First-principles data

polar Pca2₁ phase of ZrO2 with 6.25 cat.% Ba and 12.5 cat.% Ta, stress-free, one quasi-random Zr26Ta4Ba2O64 cell, uniform polarization reversal with the polar and spacer layers swapping roles by r²SCAN (remark: not checked against measurements) → polarization switching barrier 30.9 meV per formula unit, energy of the polarization-reversed state with respect to the starting state, for a fixed dopant arrangement -11.7 meV per formula unit, half of the polarisation reversal 2P_s along the c-axis 45.8 μC/cm²
polar Pca2₁ phase of ZrO2 with 3.12 cat.% Sr and 3.12 cat.% W, stress-free, one quasi-random Zr30SrWO64 cell, uniform polarization reversal with oxygen crossing the cation planes, through Pbcm by GGA-PBEsol (remark: not checked against measurements) → polarization switching barrier 129.8 meV per formula unit, energy of the polarization-reversed state with respect to the starting state, for a fixed dopant arrangement 0.5 meV per formula unit, half of the polarisation reversal 2P_s along the c-axis 67.0 μC/cm²
vacancy-compensated Sr-doped Pca2₁ Hf0.5Zr0.5O2, Sr on 6.25% of cation sites and vacancies on 3.12% of O sites, (111) film at +2% biaxial strain, one quasi-random Hf15Zr15Sr2O62 cell, lowest unconstrained path found for polarization reversal in 32 formula units by r2SCAN+rVV10 (remark: not checked against measurements) → polarization switching barrier 27.1 meV per formula unit
polar Pca2₁ phase of Hf0.5Zr0.5O2 with 3.12 cat.% Ge and 3.12 cat.% Ce, stress-free, one quasi-random Hf15Zr15GeCeO64 cell, uniform polarization reversal through the tetragonal structure by HSE06 on r2SCAN+rVV10 geometries (remark: not checked against measurements) → polarization switching barrier 28.5 meV per formula unit
polar Pca2₁ phase of Hf0.5Zr0.5O2 with 3.12 cat.% Ba and 6.25 cat.% Ta, stress-free, one quasi-random Zr15Hf14Ta2BaO64 cell, uniform polarization reversal with the polar and spacer layers swapping roles by DFT-LDA (remark: not checked against measurements) → polarization switching barrier 54.3 meV per formula unit, energy of the polarization-reversed state with respect to the starting state, for a fixed dopant arrangement 0.8 meV per formula unit, half of the polarisation reversal 2P_s along the c-axis 56.8 μC/cm²
o-HfO2 (Pca2_1) anion-doped with S on 6.25% of the anion sublattice, stress-free, Hf32O60S4 cell, lowest unconstrained path found for polarization reversal in 32 formula units by HSE06 on r2SCAN+rVV10 geometries (remark: not checked against measurements) → polarization switching barrier 30.8 meV per formula unit
wurtzite Al0.75Sc0.25N doped with Si (6.25% of cation sites), charge-compensated by cation vacancies (2.08% of cation sites), (0001) film at +2% biaxial strain, one quasi-random Al32Sc12Si3N48 cell, lowest unconstrained path found for polarization reversal in 48 formula units by r2SCAN+rVV10 (remark: not checked against measurements) → polarization switching barrier 56.8 meV per formula unit
vacancy-compensated Y-doped Pca2₁ HfO2, Y on 6.25% of cation sites and vacancies on 1.56% of O sites, (001) film at -2% biaxial strain, one quasi-random Hf30Y2O63 cell, uniform polarization reversal through the tetragonal structure by GGA-PBEsol (remark: not checked against measurements) → polarization switching barrier 56.7 meV per formula unit, energy of the polarization-reversed state with respect to the starting state, for a fixed dopant arrangement 18.4 meV per formula unit, half of the polarisation reversal 2P_s along the c-axis 54.7 μC/cm²
polar orthorhombic (Pca21) HfO2 with La on 6.25% of the cation sites and Nb on 6.25% of the cation sites, (001) film at -2% biaxial strain, one quasi-random Hf28La2Nb2O64 cell, uniform polarization reversal with the polar and spacer layers swapping roles by HSE06 on r2SCAN+rVV10 geometries (remark: not checked against measurements) → polarization switching barrier 55.0 meV per formula unit
polar orthorhombic (Pca21) ZrO2 with Al on 6.25% of the cation sites, Si on 3.12% of the cation sites and compensating vacancies on 1.56% of the O sites, stress-free, one quasi-random Zr29Al2SiO63 cell, lowest unconstrained path found for polarization reversal in 32 formula units by DFT-LDA (remark: not checked against measurements; the polar phase is strongly distorted) → polarization switching barrier 70.3 meV per formula unit
O-deficient orthorhombic Pca2_1 Hf0.5Zr0.5O2 with uncompensated vacancies on 1.56% of the O sites, (001) film at +2% biaxial strain, one quasi-random Hf16Zr16O63 cell, uniform polarization reversal with oxygen crossing the cation planes, through Pbcm by r²SCAN (remark: not checked against measurements) → polarization switching barrier 159.0 meV per formula unit, energy of the polarization-reversed state with respect to the starting state, for a fixed dopant arrangement -0.3 meV per formula unit, half of the polarisation reversal 2P_s along the c-axis 71.4 μC/cm²
polar Pca2₁ phase of ZrO2 with 6.25 cat.% Y and 3.12 cat.% W, stress-free, one quasi-random Zr29Y2WO64 cell, lowest unconstrained path found for polarization reversal in 32 formula units by HSE06 on r2SCAN+rVV10 geometries (remark: not checked against measurements) → polarization switching barrier 18.3 meV per formula unit
HfO2 (polar orthorhombic, Pca2_1) co-doped with Y on 12.5% and Ti on 6.25% of cation sites, with charge-compensating vacancies on 3.12% of the O sublattice, stress-free, one quasi-random Hf26Y4Ti2O62 cell, uniform polarization reversal with oxygen crossing the cation planes, through Pbcm by r2SCAN+rVV10 (remark: not checked against measurements; the polar phase is strongly distorted) → polarization switching barrier 157.0 meV per formula unit, energy of the polarization-reversed state with respect to the starting state, for a fixed dopant arrangement 37.8 meV per formula unit, half of the polarisation reversal 2P_s along the c-axis 70.7 μC/cm²
wurtzite GaN with Be on 4.17% of the cation sites and Zr on 4.17% of the cation sites, stress-free, one quasi-random Ga44Be2Zr2N48 cell, uniform polarization reversal through the layered hexagonal structure by HSE06 on r2SCAN+rVV10 geometries (remark: not checked against measurements) → polarization switching barrier 427.7 meV per formula unit
Zn0.67Mg0.33O:Se (wurtzite, 8.33% of anion sites substituted), stress-free, one quasi-random Zn32Mg16O44Se4 cell, lowest unconstrained path found for polarization reversal in 48 formula units by GGA-PBEsol (remark: not checked against measurements) → polarization switching barrier 47.1 meV per formula unit
polar Pca2₁ phase of ZrO2 with 3.12 cat.% Zn and 3.12 cat.% W, stress-free, one quasi-random Zr30ZnWO64 cell, uniform polarization reversal with oxygen crossing the cation planes, through Pbcm by r²SCAN (remark: not checked against measurements) → polarization switching barrier 139.2 meV per formula unit, energy of the polarization-reversed state with respect to the starting state, for a fixed dopant arrangement -1.1 meV per formula unit, half of the polarisation reversal 2P_s along the c-axis 70.1 μC/cm²
AlN (wurtzite), Zn content 16.7% and Si content 16.7% of cation sites, (0001) film at -3% biaxial strain, one quasi-random Al32Zn8Si8N48 cell, uniform polarization reversal through the layered hexagonal structure by GGA-PBEsol (remark: not checked against measurements) → polarization switching barrier 658.0 meV per formula unit, energy of the polarization-reversed state with respect to the starting state, for a fixed dopant arrangement 0.6 meV per formula unit, half of the polarisation reversal 2P_s along the c-axis 151.9 μC/cm²
polar Pca2₁ phase of HfO2 with 6.25 cat.% Y and 6.25 cat.% Nb, (001) film at -2% biaxial strain, one quasi-random Hf28Y2Nb2O64 cell, uniform polarization reversal through the tetragonal structure by GGA-PBEsol (remark: not checked against measurements) → polarization switching barrier 63.6 meV per formula unit, energy of the polarization-reversed state with respect to the starting state, for a fixed dopant arrangement -3.5 meV per formula unit, half of the polarisation reversal 2P_s along the c-axis 60.1 μC/cm²
vacancy-compensated Sr-doped Pca2₁ Hf0.5Zr0.5O2, Sr on 3.12% of cation sites and vacancies on 1.56% of O sites, (111) film at +1% biaxial strain, one quasi-random Zr16Hf15SrO63 cell, lowest unconstrained path found for polarization reversal in 32 formula units by r2SCAN+rVV10 (remark: not checked against measurements) → polarization switching barrier 35.8 meV per formula unit
polar Pca2₁ phase of HfO2 with 3.12 cat.% Mg and 3.12 cat.% Mo, stress-free, one quasi-random Hf30MgMoO64 cell, lowest unconstrained path found for polarization reversal in 32 formula units by r2SCAN+rVV10 (remark: not checked against measurements) → polarization switching barrier 55.2 meV per formula unit
vacancy-compensated La-doped Pca2₁ Hf0.75Zr0.25O2, La on 6.25% of cation sites and vacancies on 1.56% of O sites, stress-free, one quasi-random Hf23Zr7La2O63 cell, uniform polarization reversal through the tetragonal structure by r2SCAN+rVV10 (remark: not checked against measurements; the tetragonal structure is distorted) → polarization switching barrier 57.8 meV per formula unit, energy of the polarization-reversed state with respect to the starting state, for a fixed dopant arrangement 46.3 meV per formula unit, half of the polarisation reversal 2P_s along the c-axis 47.5 μC/cm²
polar Pca2₁ phase of ZrO2 with 12.5 cat.% La and 6.25 cat.% W, stress-free, one quasi-random Zr26La4W2O64 cell, lowest unconstrained path found for polarization reversal in 32 formula units by DFT-LDA (remark: not checked against measurements; the path passes a structure below both polar states; its saddle is one of uniform reversal) → polarization switching barrier 5.4 meV per formula unit
polar Pca2₁ phase of Hf0.5Zr0.5O2 with 3.12 cat.% Mg and 3.12 cat.% W, stress-free, one quasi-random Hf15Zr15MgWO64 cell, uniform polarization reversal with oxygen crossing the cation planes, through Pbcm by r²SCAN (remark: not checked against measurements) → polarization switching barrier 159.5 meV per formula unit, energy of the polarization-reversed state with respect to the starting state, for a fixed dopant arrangement -0.3 meV per formula unit, half of the polarisation reversal 2P_s along the c-axis 70.3 μC/cm²
polar Pca2₁ phase of ZrO2 with 12.5 cat.% La and 6.25 cat.% Mo, stress-free, one quasi-random Zr26La4Mo2O64 cell, uniform polarization reversal through the tetragonal structure by GGA-PBEsol (remark: not checked against measurements; probably an upper bound; the tetragonal structure is distorted) → polarization switching barrier 7.7 meV per formula unit